DFT results

Calculations on the reaction [C4H7O]* + Mo(cht)(CO)3 → [C4H7O]Mo(cht)(CO)2* + CO (Mo(cht)(CO)3 = tricarbonyl(cycloheptatriene)molybdenum) at a full inhibitor layer of butanal (bound by butanal → C4H7O* + ½ H2; 4.0 per nm²) on W(110) (clean surface) (1.48 nm² cell) with r2SCAN+rVV10 (remark: a spectator ligand has slipped on or left its metal; an unconfirmed saddle) yield a TS bond length of the reacting Mo–O pair of 2.22 Å and a TS bond length of the reacting Mo–C pair of 2.53 Å.